Mn₂Se₃ (No. 148), double counting: fixed, bands: pbesol, kelvin: 600 by PBEsol+DMFT at 600 K with a fixed double counting -> relative DMFT spectral weight of the magnetic ions at the poorer gap edge (taken as 0 for no gap or a gap set by a wide band) 0.00 %
LiLaBi2 (P4/nmm) by DFT (r2SCAN) -> ρ_calc 8.13 g cm⁻³, energy above the convex hull of competing phases -17 meV/atom, energy of cohesion 3.42 eV per atom, DOS at EF 0.28 per eV per atom
Cs2KSbF6 (Fm-3m) by DFT (r2SCAN) -> ΔEf -2.79 eV per atom
FeCoAl2 (P4/mmm), (101) surface by DFT (r2SCAN) -> γ_surf 2.37 J/m^2
GdNi₂ (No. 227) by DFT (r2SCAN) -> V/N 15.2 Å³/atom
Br₂Co₄MgO₁₂Te₄ (No. 15) by r²SCAN+U+rVV10 -> ΔEf -1.34 eV per atom
Fe2Co2Al7 (C2/m) by DFT (r2SCAN) -> G 90 GPa, Young's modulus of elasticity 222 GPa
BaTe₂ (No. 140) by DFT (r2SCAN) -> bulk modulus K 31 GPa
I₆K₂Te (No. 14) by r²SCAN+rVV10 -> bulk modulus K 14 GPa
orthorhombic CaZrO3 (Pnma) by G0W0 with spin-orbit coupling -> theoretical band gap Eg 6.26 eV
PbRu₄Sc₅ (No. 166) by derived from VASP (r²SCAN) and from the RPA on formation and cohesion (on r²SCAN's orbitals) -> RPA correction to the DFT formation energy 0.04 eV per atom
BPSi₂ (No. 160) by hybrid DFT (HSE06) -> theoretical smallest direct band-gap energy Eg,dir 1.42 eV